Compound  Space group  Theory  Total density of states (TDOS) at E_F [per eV per atom]  Sommerfeld parameter γ from the bare DOS at E_F [mJ/(mol K²)]
NiPd5  R32  DFT-r2SCAN  1.03  14.64